{"compound": "In4N2AsSb", "space_group": "Pmm2", "system": "neutral arsenic monovacancy (V(As)), supercell size: 32 atoms", "method": "DFT-r2SCAN", "mean outward shift of the defect site's first shell of neighbours [Å]": -0.259, "largest shift of a host atom [Å]": 0.480}
{"compound": "HfSnSe2Te2", "space_group": "P-3m1", "system": "neutral antisite tellurium on the tin sublattice (Te(Sn)), supercell size: 24 atoms", "method": "r2SCAN+D3(BJ)", "mean outward shift of the defect site's first shell of neighbours [Å]": 0.075, "largest shift of a host atom [Å]": 0.075}
{"compound": "ordered Ta1.75Nb0.25N", "space_group": "P3m1", "system": "neutral tantalum monovacancy (V(Ta)) (site 5 of 7), supercell size: 48 atoms", "method": "DFT-r2SCAN", "mean outward shift of the defect site's first shell of neighbours [Å]": 0.030, "largest shift of a host atom [Å]": 0.076}
{"compound": "SnGe13", "space_group": "Imm2", "system": "neutral germanium monovacancy (V(Ge)) (site 2 of 7), supercell size: 28 atoms", "method": "DFT-r2SCAN", "mean outward shift of the defect site's first shell of neighbours [Å]": -0.435, "largest shift of a host atom [Å]": 1.379}
{"compound": "Zn4S2SeTe", "space_group": "Pmm2", "system": "neutral selenium monovacancy (V(Se)), supercell size: 32 atoms", "method": "DFT-r2SCAN", "mean outward shift of the defect site's first shell of neighbours [Å]": -0.114, "largest shift of a host atom [Å]": 0.670}
{"compound": "SrCaPt8B2", "space_group": "P-31m", "system": "neutral platinum monovacancy (V(Pt)) (6-fold site), supercell size: 36 atoms", "method": "DFT-r2SCAN", "mean outward shift of the defect site's first shell of neighbours [Å]": -0.006, "largest shift of a host atom [Å]": 0.119}
{"compound": "NiCuAl4", "space_group": "P-3m1", "system": "neutral nickel monovacancy (V(Ni)), supercell size: 24 atoms", "method": "DFT-r2SCAN", "remark": "doubtful: the result may have an error that comes from the set-up or the analysis", "mean outward shift of the defect site's first shell of neighbours [Å]": -0.051}
{"compound": "K2Cu3Se4O12", "space_group": "P-1", "system": "neutral oxygen monovacancy (V(O)) (site 3 of 6), supercell size: 42 atoms", "method": "DFT-r2SCAN", "mean outward shift of the defect site's first shell of neighbours [Å]": -0.024, "largest shift of a host atom [Å]": 0.417}
{"compound": "TiTaW14", "space_group": "Cmmm", "system": "neutral tungsten monovacancy (V(W)) (site 3 of 6), supercell size: 32 atoms", "method": "DFT-r2SCAN", "mean outward shift of the defect site's first shell of neighbours [Å]": -0.045, "largest shift of a host atom [Å]": 0.066}
{"compound": "BeCdHgS3", "space_group": "P3m1", "system": "neutral S vacancy (next to 3 Cd and 1 Hg), 24-atom cell", "method": "DFT-r2SCAN", "mean outward shift of the defect site's first shell of neighbours [Å]": -0.322, "largest shift of a host atom [Å]": 1.446}
{"compound": "LaY2ScIn4", "space_group": "R-3m", "system": "neutral Sc vacancy, 32-atom cell", "method": "DFT-r2SCAN", "mean outward shift of the defect site's first shell of neighbours [Å]": -0.047, "largest shift of a host atom [Å]": 0.086}
{"compound": "Hf5VC2N4", "space_group": "P3m1", "system": "neutral antisite hafnium on the vanadium sublattice (Hf(V)), supercell size: 48 atoms", "method": "DFT-r2SCAN", "mean outward shift of the defect site's first shell of neighbours [Å]": 0.051}
{"compound": "ordered Hf0.5Ti0.5O2", "space_group": "P2_1", "system": "neutral oxygen monovacancy (V(O)) (site 4 of 4), supercell size: 24 atoms", "method": "DFT-r2SCAN", "mean outward shift of the defect site's first shell of neighbours [Å]": 0.019, "largest shift of a host atom [Å]": 0.123}
{"compound": "Fe4Pt5Ni4", "space_group": "P-1", "system": "neutral antisite iron on the platinum sublattice (Fe(Pt)) (next to 4 Fe and 8 Pt), supercell size: 26 atoms", "method": "DFT-r2SCAN", "mean outward shift of the defect site's first shell of neighbours [Å]": -0.026, "largest shift of a host atom [Å]": 0.042}
{"compound": "Ba2OsInO6", "space_group": "Fm-3m", "system": "neutral antisite barium on the indium sublattice (Ba(In)), supercell size: 40 atoms", "method": "DFT-r2SCAN", "remark": "not the ground state", "mean outward shift of the defect site's first shell of neighbours [Å]": 0.170, "largest shift of a host atom [Å]": 0.503}
{"compound": "NbPt8", "space_group": "I4/mmm", "system": "neutral Pt vacancy (next to 1 Nb and 11 Pt), 27-atom cell", "method": "DFT-r2SCAN", "mean outward shift of the defect site's first shell of neighbours [Å]": -0.049, "largest shift of a host atom [Å]": 0.081}
{"compound": "Zr3TaTe8", "space_group": "R-3m", "system": "neutral zirconium monovacancy (V(Zr)), supercell size: 24 atoms", "method": "r2SCAN+D3(BJ)", "mean outward shift of the defect site's first shell of neighbours [Å]": -0.063, "largest shift of a host atom [Å]": 0.115}
{"compound": "MgIn12Sn3", "space_group": "P4/mmm", "system": "neutral Sn-on-In antisite (site 4 of 5), 32-atom cell", "method": "DFT-PBEsol", "mean outward shift of the defect site's first shell of neighbours [Å]": 0.006, "largest shift of a host atom [Å]": 0.090}
{"compound": "MgZrNb2O8", "space_group": "C2", "system": "neutral oxygen monovacancy (V(O)) (site 2 of 4), supercell size: 24 atoms", "method": "DFT-r2SCAN", "mean outward shift of the defect site's first shell of neighbours [Å]": -0.097, "largest shift of a host atom [Å]": 0.184}
{"compound": "InGaAl4P6", "space_group": "P3m1", "system": "neutral antisite aluminum on the indium sublattice (Al(In)), supercell size: 48 atoms", "method": "DFT-r2SCAN", "mean outward shift of the defect site's first shell of neighbours [Å]": -0.134, "largest shift of a host atom [Å]": 0.161}
{"compound": "CsRbLi4Sb2", "space_group": "Pmm2", "system": "neutral antimony monovacancy (V(Sb)) (site 2 of 2), supercell size: 32 atoms", "method": "DFT-r2SCAN", "mean outward shift of the defect site's first shell of neighbours [Å]": 0.035, "largest shift of a host atom [Å]": 0.342}
{"compound": "ZrTiSiGe", "space_group": "Pm", "system": "neutral silicon monovacancy (V(Si)) (next to 2 Ge, 3 Ti and 4 Zr), supercell size: 32 atoms", "method": "DFT-r2SCAN", "mean outward shift of the defect site's first shell of neighbours [Å]": -0.020, "largest shift of a host atom [Å]": 0.192}
{"compound": "Bi2Sb4S2Te7", "space_group": "P3m1", "system": "neutral bismuth monovacancy (V(Bi)) (next to 6 Te), supercell size: 45 atoms", "method": "r2SCAN+D3(BJ)", "mean outward shift of the defect site's first shell of neighbours [Å]": -0.096, "largest shift of a host atom [Å]": 0.356}
{"compound": "La2IrNi4Sb3", "space_group": "P-4m2", "system": "neutral antisite nickel on the antimony sublattice (Ni(Sb)) (4-fold site), supercell size: 30 atoms", "method": "DFT-r2SCAN", "mean outward shift of the defect site's first shell of neighbours [Å]": 0.005, "largest shift of a host atom [Å]": 0.392}